DFT results

Formula, Space group, Method, Result
Al4CuPd3Y2, "P-4m2, no. 115", DFT-r2SCAN, per-atom electron population of the occupied Al(3p) states 2.3; centre of gravity of the occupied Al 3p states with respect to the Fermi energy -2.82 eV
Y3HfZn4, P4/mmm, DFT-r2SCAN, bulk elastic modulus 76 GPa